Compound  Space group  Case  Method  DOS near E$_F$ (about ±0.2 eV) [states/eV per atom]
Mg$_5$VRh$_6$ intermetallic  Cmmm, orthorhombic  (010)-oriented surface, film thickness 6.5 Å  N12  0.596